{"compound": "Ge4 Ir4 Mg3", "space_group": "Immm", "method": "r2SCAN", "NN Ir–Ge separation [angstrom]": 2.44, "NN Mg–Ir separation [angstrom]": 2.68}
{"compound": "As6 Ca3 Pu1 Th2", "space_group": "C2/m", "method": "r2SCAN+rVV10", "NN Pu–As separation [angstrom]": 2.91, "NN Th–As separation [angstrom]": 2.97, "NN Ca–As separation [angstrom]": 3.01}
{"compound": "Cu1 La1 Mn1 Se3", "space_group": "P21/m", "method": "r2SCAN", "Pugh's ductility index (B/G)": 2.02, "v_l [km s⁻¹]": 4.04, "transverse sound velocity [km s⁻¹]": 2.21, "v_m [km s⁻¹]": 2.46, "T_D [K]": 259, "κ_min [W/m-K]": 0.59}
{"compound": "Cs4AuF", "space_group": "Cmcm", "method": "HSE06", "calculated bandgap energy [eV]": 0.00}
{"compound": "Br6 K1 Li1 Sb1", "space_group": "P312", "method": "r2SCAN+rVV10", "NN Li–Br separation [angstrom]": 2.70, "NN Sb–Br separation [angstrom]": 2.70, "NN K–Br separation [angstrom]": 3.22}
{"compound": "CsNaPbO3", "space_group": "Cmcm", "method": "r2SCAN shifted to the HSE06 gap", "refractive index along the a axis at 589 nm": 1.98, "RI at 589 nm (along b)": 2.00, "c-axis refractive index at 589 nm": 2.06}
{"compound": "C1 Sb2 Ti4", "space_group": "Pbam", "method": "r2SCAN", "worst-axis ρ_0λ [×10⁻¹⁶ Ω m²]": 31.5}
{"compound": "C12H14Cl2N2Zn", "space_group": "C2/c", "method": "r2SCAN+rVV10", "cell volume per atom [Å^3/atom]": 10.4}
{"compound": "Ba4 N12 Te1", "space_group": "R-3", "method": "r2SCAN", "worst-axis ρ_0λ [×10⁻¹⁶ Ω m²]": 77.2}
{"compound": "Cr1 Rh2 Ru1", "space_group": "Pmm2", "method": "r2SCAN", "remark": "metallic, and in good metals electrons carry most of the heat", "Pugh's ductility index (B/G)": 1.82, "v_l [km s⁻¹]": 6.23, "transverse sound velocity [km s⁻¹]": 3.51, "v_m [km s⁻¹]": 3.91, "T_D [K]": 489, "κ_min [W/m-K]": 1.3}
{"compound": "Al1 In1 Sr2", "space_group": "P4/mmm", "method": "r2SCAN", "CIE L*": 81, "CIELAB a* (+ red, − green)": 2, "CIELAB b*": -6, "C*_ab": 6}
{"compound": "Cd1 Pu1 Sb2", "space_group": "P4/nmm", "method": "r2SCAN+rVV10", "mean net atomic charge of Pu from Bader analysis [e]": 1.22, "mean net atomic charge of Cd from Bader analysis [e]": 0.07, "mean net atomic charge of Sb from Bader analysis [e]": -0.64}
{"compound": "Mn1 O5 P1", "space_group": "C2/c", "method": "r2SCAN+U", "m_e* [m_e]": 3.50}
{"compound": "Sn1 Ti12 Zn3", "space_group": "Pmmm", "system": "tin-119 Mössbauer spectra", "method": "r2SCAN", "isomeric shift of Sn referred to CaSnO3 or SnO2 [mm/s]": 1.55, "ΔE_Q(Sn) [mm/s]": -0.14, "Sn-site V_zz [×10²¹ V/m²]": 1.64, "asymmetry parameter η of the Sn EFG tensor": 0.27}
{"compound": "Sr2PdZn4Si3", "space_group": "P-4m2", "method": "r2SCAN", "volume-normalised absorption cross-section of a small spherical particle in water over 400–700 nm [μm²/μm³]": 11, "volume-normalised absorption cross-section of a small spherical particle in water over 700–1350 nm [μm²/μm³]": 7.9}
{"compound": "Am3 Fe1 O6", "space_group": "Cmc21", "method": "HSE06", "calculated min. direct gap [eV]": 2.16}